First-principles data

Ag15 Al4 Sn1 (space group P4/mmm, no. 123) was studied in DFT-r2SCAN, where its average imaginary part of the interband relative permittivity (800–2500 nm) equals 24. Sc1 Sn1 Ti2 (space group Cmcm, no. 63) was studied in DFT-r2SCAN, where its average imaginary part of the interband relative permittivity (800–2500 nm) equals 34. Within DFT-r2SCAN, Ag2 Au3 Cu3 (space group Immm, no. 71) is found to have an average imaginary part of the interband relative permittivity (800–2500 nm) of 21. Co2 Cu1 Zr1 (space group P4/mmm, no. 123) was studied in DFT-r2SCAN, where its average imaginary part of the interband relative permittivity (800–2500 nm) equals 26. Within DFT-r2SCAN, MgPd3Zn3 (space group R-3m) is found to have an average imaginary part of the interband relative permittivity (800–2500 nm) of 45. Within DFT-r2SCAN, Al2 Cu3 Ni1 Zr2 (space group P3m1, no. 156) is found to have an average imaginary part of the interband relative permittivity (800–2500 nm) of 27. Within DFT-r2SCAN, Ti3PtN (space group R-3c) is found to have an average imaginary part of the interband relative permittivity (800–2500 nm) of 38. Mg5 Nb1 Rh6 (space group Cmmm, no. 65) was studied in DFT-r2SCAN, where its average imaginary part of the interband relative permittivity (800–2500 nm) equals 31.